At the r²SCAN level, Y5GaS5 (space group C2/m, No. 12) shows a mean Bader basin volume V_Bader of Y of 15.3 Å3, a mean Bader basin volume V_Bader of Ga of 32.6 Å3 and a mean Bader basin volume V_Bader of S of 31.2 Å3.

According to r²SCAN, ZnMnCrS4 (space group Imma, No. 74) has an electron occupation of the 3d subshell per zinc atom of 10, a normalized first moment of the occupied Zn 3d projected density of states about EF of -7.33 eV, an electron occupation of the 3d subshell per manganese atom of 5.2, a normalized first moment of the occupied Mn 3d projected density of states about EF of -3.67 eV, an electron occupation of the 3d subshell per chromium atom of 4.7 and a normalized first moment of the occupied Cr 3d projected density of states about EF of -2.82 eV.

According to r²SCAN, NaYW2O8 (space group I-4, No. 82) has an electron effective mass of 2.70 m_e.

According to r²SCAN, BaRh2Sn3 (space group Cmcm, No. 63) has a ΔHf of -0.57 eV atom⁻¹.

At the r²SCAN level, Tm3Rh4Ge13 (space group Pm-3n, No. 223) shows an electron occupation of the 4p subshell per germanium atom of 2.6 and a normalized first moment of the occupied Ge 4p projected density of states about EF of -3.66 eV.

According to r2SCAN+rVV10, CrGeS3 (space group R-3, No. 148) has a band-gap shift per unit pressure of 3.7 meV/GPa, a calculated ∂Eg/∂(ln V) of -0.12 eV, a calculated rate of change of the minimum vertical gap with the natural logarithm of volume of -0.28 eV, a d ln μ/d ln V of the magnetic moment μ of 0.16 and a B of 33.2 GPa.

At the r²SCAN level, Ag2Au3 (space group C2/m) shows a nearest-neighbour Ag–Au distance of 2.90 Å and a nearest-neighbour Au–Au distance of 2.90 Å.

At the HSE level, Na2YMoF8 (space group P2/m, No. 10) shows a calculated lowest direct bandgap of 4.12 eV.